{"formula": "surface reaction BH2F_ads → BH2_ads + F_ads on single-crystal Mo(321)", "xc": "harmonic transition-state theory on optB88-vdW//rev-vdW-DF2", "remark": "the same calculation in rev-vdW-DF2 missed its lab check on barriers", "base-10 logarithm of the forward reaction rate constant in s⁻¹ at 200 °C": 10.4, "base-10 logarithm of the forward reaction rate constant in s⁻¹ at 300 °C": 10.8, "base-10 logarithm of the forward reaction rate constant in s⁻¹ at 400 °C": 11.1, "log₁₀(k_−1/s⁻¹), reverse step, per site with θ = 1 for each reacting adsorbate, T = 300 °C": 0.0, "reactive sticking coefficient at 300 °C (log10)": 0.0}
{"formula": "reaction Ru(EtCp)(dmpd)* → Ru(CH3C(CH)CHC(CH2)CH3)(EtCp)* + H* on Ru(0001) precovered with 0.6 dmpd per nm²", "case": "1.59 nm² cell, dmpd: 2,4-dimethylpentadienyl", "xc": "harmonic transition-state theory on optB88-vdW//rev-vdW-DF2", "remark": "the same calculation in rev-vdW-DF2 missed its lab check on clean surfaces' barriers; may be too fast, as any rise to the separated fragments isn't counted", "base-10 logarithm of the forward reaction rate constant in s⁻¹ at 200 °C": 6.1, "base-10 logarithm of the forward reaction rate constant in s⁻¹ at 300 °C": 6.9, "base-10 logarithm of the forward reaction rate constant in s⁻¹ at 400 °C": 7.5}
{"formula": "surface reaction CHCHCCCH2CHC_ads → CCHCH2CCCHC_ads + H_ads on single-crystal Ir(111)", "xc": "harmonic transition-state theory on r²SCAN+rVV10//rev-vdW-DF2", "remark": "the same calculation in rev-vdW-DF2 missed its lab check on barriers", "base-10 logarithm of the forward reaction rate constant in s⁻¹ at 200 °C": 6.6, "base-10 logarithm of the forward reaction rate constant in s⁻¹ at 300 °C": 7.8, "base-10 logarithm of the forward reaction rate constant in s⁻¹ at 400 °C": 8.6, "log₁₀(k_−1/s⁻¹), reverse step, per site with θ = 1 for each reacting adsorbate, T = 300 °C": 8.1}
{"formula": "elementary step SiBr2I2* + * → SiBrI2* + Br* on C54-TiSi2(111) with Si termination", "xc": "harmonic transition-state theory on rev-vdW-DF2", "remark": "this method missed its lab check on barriers; the path may rise further; only an estimate, as no saddle converged; further bonds break past the saddle", "base-10 logarithm of the forward reaction rate constant in s⁻¹ at 200 °C": 9.8, "base-10 logarithm of the forward reaction rate constant in s⁻¹ at 300 °C": 10.4, "base-10 logarithm of the forward reaction rate constant in s⁻¹ at 400 °C": 10.8, "log₁₀(k_−1/s⁻¹), reverse step, per site with θ = 1 for each reacting adsorbate, T = 300 °C": 0.2, "reactive sticking coefficient at 300 °C (log10)": -1.6}
{"formula": "decomposition of adsorbed MoO2Cl2 to adsorbed MoOCl2 and adsorbed O on silicon-terminated tetragonal MoSi2(112) with 7.3 preadsorbed oxygen atoms per square nanometer", "case": "1.24 nm² cell", "xc": "harmonic transition-state theory on RPBE//rev-vdW-DF2", "remark": "the surface itself rearranges; an adsorbed state may be short-lived; it may split as it lands; the layer has a lower arrangement that the search missed; may include a further rebuilding of the surface; only an estimate, as no saddle converged; may be too fast, as any rise to the separated fragments isn't counted", "base-10 logarithm of the forward reaction rate constant in s⁻¹ at 200 °C": 9.9, "base-10 logarithm of the forward reaction rate constant in s⁻¹ at 300 °C": 10.4, "base-10 logarithm of the forward reaction rate constant in s⁻¹ at 400 °C": 10.7}
{"formula": "surface reaction CH3CNH_ads → CH2CNH_ads + H_ads on single-crystal Rh(111)", "xc": "harmonic transition-state theory on RPBE//rev-vdW-DF2", "base-10 logarithm of the forward reaction rate constant in s⁻¹ at 200 °C": 3.4, "base-10 logarithm of the forward reaction rate constant in s⁻¹ at 300 °C": 5.0, "base-10 logarithm of the forward reaction rate constant in s⁻¹ at 400 °C": 6.2, "log₁₀(k_−1/s⁻¹), reverse step, per site with θ = 1 for each reacting adsorbate, T = 300 °C": 7.6}
{"formula": "dissociation of adsorbed SiF2I into SiFI* and F* on Si-terminated Mo3Si(110)", "xc": "harmonic transition-state theory on r²SCAN+rVV10//rev-vdW-DF2", "remark": "the same calculation in rev-vdW-DF2 missed its lab check on barriers", "base-10 logarithm of the forward reaction rate constant in s⁻¹ at 200 °C": 3.5, "base-10 logarithm of the forward reaction rate constant in s⁻¹ at 300 °C": 5.1, "base-10 logarithm of the forward reaction rate constant in s⁻¹ at 400 °C": 6.2, "log₁₀(k_−1/s⁻¹), reverse step, per site with θ = 1 for each reacting adsorbate, T = 300 °C": 9.0}
{"formula": "the reaction Mo(HF)NF3* → MoNF3* + HF* on Mo/N-terminated β-Mo2N(001)", "xc": "harmonic transition-state theory on rev-vdW-DF2", "remark": "this method missed its lab check on barriers", "base-10 logarithm of the forward reaction rate constant in s⁻¹ at 200 °C": 10.4, "base-10 logarithm of the forward reaction rate constant in s⁻¹ at 300 °C": 10.8, "base-10 logarithm of the forward reaction rate constant in s⁻¹ at 400 °C": 11.2}
{"formula": "reaction C2H2* → 2 CH* on N-terminated ε-TaN(10-11)", "xc": "harmonic transition-state theory on rev-vdW-DF2", "remark": "this method missed its lab check on barriers; a much lower path may exist", "base-10 logarithm of the forward reaction rate constant in s⁻¹ at 200 °C": -10.7, "base-10 logarithm of the forward reaction rate constant in s⁻¹ at 300 °C": -6.5, "base-10 logarithm of the forward reaction rate constant in s⁻¹ at 400 °C": -3.5, "log₁₀(k_−1/s⁻¹), reverse step, per site with θ = 1 for each reacting adsorbate, T = 300 °C": -10.8, "reactive sticking coefficient at 300 °C (log10)": 0.0}